Computed values

When the aqueous cleavage of the Si-O bond of Si-OH at a corner of the cube Si8O12, whose other corners bear H (a cluster model of SiO2) by OH⁻ (3 further explicit waters, etchant at 1 mol/L, associative path) is calculated with r2SCAN-D4/SMD//B3LYP-D4 (remark: this method missed its lab check), the Gibbs energy of the reactant complex relative to the separated reactants (25 °C) is -21.0 kJ/mol, the Gibbs energy of the first transition state relative to the separated reactants (Si-O forms and H transfer, 25 °C) is 43.6 kJ/mol, the Gibbs energy of the intermediate relative to the separated reactants (adduct, 25 °C) is 8.1 kJ/mol, the Gibbs energy of the second transition state relative to the separated reactants (Si-O breaks and H transfer, 25 °C) is 43.3 kJ/mol and the Gibbs energy of the product complex relative to the separated reactants (25 °C) is -20.9 kJ/mol.

When Ga replacing As near the interface of Al2O3 on As-terminated GaAs(001) (6.5 Å into the GaAs from interface 2, the lower As-terminated (001) face of GaAs against Al2O3, at a site bonded to 4 Ga) is calculated with TASK (remark: one site in one model; not converged with the cell's size; the same calculation in HSE06 missed its lab check), the effective correlation energy U (charge 0) is 0.45 eV and the effective correlation energy U (charge -1) is 0.43 eV.

We ran r²SCAN on an O atom (bonded to 2 In and 2 Ga at 1.86 to 2.37 Å) in a-In–Ga–Zn–O with cation ratio In:Ga:Zn = 3:2:1 (defect-free, quenched sample 7) (remark: such values missed their lab check; a learned potential made the glass; the sign means little, as η is near 1) and found that its quadrupole coupling C_Q of ¹⁷O is 2.89 MHz and its field-gradient asymmetry η is 0.92.

We ran transition-state theory on PBEsol on a single Co adatom on the Cu(100) surface whose outermost layer is one-quarter Ru (remark: not checked against measurements; the added element's arrangement is assumed; the prefactor is assumed, and may be tenfold off) and found that its rate per path of exchange with a surface atom (25 °C) is 0.20 s⁻¹, its rate per path of exchange with a surface atom (100 °C) is 97 s⁻¹, its rate per path of exchange with a surface atom (250 °C) is 110000 s⁻¹ and its rate per path of exchange with a surface atom (400 °C) is 5.6e+06 s⁻¹.

We ran PBEsol ΔSCF on r2SCAN+rVV10 geometries on a Br atom (bonded to Si, and to Hf of the surface) of intact adsorbed SiBr4 on a-HfO2 with OH coverage of 6.7 nm⁻² (coverage 0.84 per nm²) (remark: not checked against measurements; one small patch, and a learned potential made the glass; at best metastable, as a reacted form is lower) and found that its core-level Br 3d5/2 binding-energy shift (relative to Br bonded to Si in gaseous SiBr4) is -3.31 eV.

We ran r2SCAN+rVV10 on the reaction O-H* + O-Mg(C5H5)* → (O)2Mg* + CpH (later ligand exchange; following O-H* + MgCp2 → O-Mg(C5H5)* + CpH; the grafted Mg is bonded to one O and one OH of the surface) on α-cristobalite SiO2(101) surface with 4.9 single silanol groups/nm² (1.63 nm² cell) (remark: may be largely strain) and found that its highest occupied level of the slab (after the step, with any gaseous product gone, relative to vacuum) is -7.06 eV, its lowest unoccupied level of the slab (after the step, with any gaseous product gone, relative to vacuum) is -1.56 eV and its change in the cell's outward dipole (after the step, with any gaseous product gone, from the surface before the step) is 0.33 e Å.

When Cl loss from adsorbed SiH2Cl2 to give SiH2Cl* and Cl* on the Co/Si termination of CoSi(100) after preadsorption of 3.4 CH2CHCH2/nm² (1.17 nm² cell) is calculated with r2SCAN+rVV10//rev-vdW-DF2 (remark: the same calculation in rev-vdW-DF2 missed its lab check on clean surfaces' barriers; the saddle has no imaginary mode on a rigid slab; the layer rearranges into a higher form than its reference, and a lower one may exist; the slab's lower magnetic state isn't used), the energy of the transition state relative to the gas-phase reactant is -0.88 eV and the energy of the transition state less that on the clean surface, both relative to the gas is 0.54 eV.

When gaseous Hf(OMe)4(SMe2) (name: (dimethyl sulfide)tetramethoxohafnium) is calculated with ωB97M-V without VV10//ωB97X-D3(BJ) (remark: not checked against measurements), the mean static electronic polarizability is 23.5 Å³.

We ran HSE06 on a Ge_P center in zincblende gallium phosphide (charge 0, spin 1/2, about C1 symmetry, nucleus: Ge with 4 Ga at 2.38 to 2.52 Å, part of the defect and with the most spin) (remark: sensitive to the k-mesh; the isotropic part lacks core polarization) and found that its principal ⁷³Ge hyperfine value (smallest in size) is 23.1 MHz, its principal ⁷³Ge hyperfine value (middle in size) is 23.4 MHz and its principal ⁷³Ge hyperfine value (largest in size) is -24.0 MHz.

We ran RPBE//rev-vdW-DF2 on the cleavage of CH4* into CH3* and H* on the Al/Cu-terminated (101) surface of θ-phase CuAl2 (remark: not checked against measurements) and found that its reaction energy (each species adsorbed separately) is 0.36 eV.

When La on Hf's site next to P on Si's site in HfSiO4 (I41/amd) (charge -1, spin 1/2, about C1 symmetry, nucleus: P with 4 O at 1.58 to 1.68 Å, part of the defect and with the most spin) is calculated with HSE06 (remark: this charge is never the stable one), the net spin on the atom (in its Voronoi cell) is 0.486 electrons, the net s spin on the atom (in its PAW sphere) is 0.125 electrons, the net p spin on the atom (in its PAW sphere) is 0.171 electrons and the net d spin on the atom (in its PAW sphere) is 0.047 electrons.

We ran G0W0@ωB97X-D3(BJ)//ωB97X-D3(BJ) on gaseous SeCl(OtBu) (name: (tert-butoxo)chloroselenium) (remark: not checked against measurements) and found that its binding energy of occupied level 14 (counted from the highest, with levels of like energy grouped) is 21.4 eV, its binding energy of occupied level 15 (counted from the highest, with levels of like energy grouped) is 22.8 eV, its binding energy of occupied level 16 (counted from the highest, with levels of like energy grouped) is 25.3 eV, its binding energy of occupied level 17 (counted from the highest, with levels of like energy grouped) is 25.8 eV and its binding energy of occupied level 18 (counted from the highest, with levels of like energy grouped) is 31.5 eV.

We ran ωB97M(2) with measured sublimation enthalpies and rev-vdW-DF2's formation energy of the solid on the reaction Ti(CH3CH(CH3)O)4(g) + 2 Al(N(CH3)2)3(g) → TiAl(s) + AlH(N(CH3)2)2(g) + 4 CH3CHCH2(g) + 4 HCN(g) + 4 CO(g) + 23/2 H2(g) (remark: the same calculation in ωB97M-V missed its lab check) and found that its reaction enthalpy at 298 K is 19.28 eV.

When Ge_Zr-Ge_Zr in monoclinic zirconia (charge +1, spin 1/2, about Ci symmetry, nucleus: Zr with 7 O at 2.03 to 2.44 Å, 3.92 Å from the atom with the most spin, mean of 2 alike) is calculated with DD-PBE0 on HSE06 geometries (remark: the isotropic part lacks core polarization), the axial ⁹¹Zr hyperfine coupling b (A∥ = a + 2b) is -0.31 MHz.

We ran HSE06 on N_O-N_O in rutile germanium dioxide (P42/mnm) (in its lowest form at each charge) (remark: the supercell may bias an open shell's anisotropy; not checked against measurements) and found that its lowest principal value of the elastic dipole (positive if it expands the crystal) (charge 0) is 4.9 eV, its middle principal value of the elastic dipole (positive if it expands the crystal) (charge 0) is 7.3 eV and its highest principal value of the elastic dipole (positive if it expands the crystal) (charge 0) is 8.7 eV.

We ran HSE06 on Al on La's site next to F on O's site in hexagonal La2O3 (P-3m1) (charge 0, spin 1/2, on the O site with 6 La at a mean 2.73 Å, about C1 symmetry, nucleus: Al with 4 O at 1.79 to 1.81 Å, part of the defect, 3.95 Å from the atom with the most spin) (remark: the cell is far too small for this state) and found that its quadrupole coupling eQVzz/h of ²⁷Al is 8.17 MHz, its field-gradient asymmetry η is 0.11, its net spin on the atom (in its Voronoi cell) is 0.004 electrons, its net s spin on the atom (in its PAW sphere) is 0.002 electrons, its net p spin on the atom (in its PAW sphere) is 0.001 electrons and its net d spin on the atom (in its PAW sphere) is 0.001 electrons.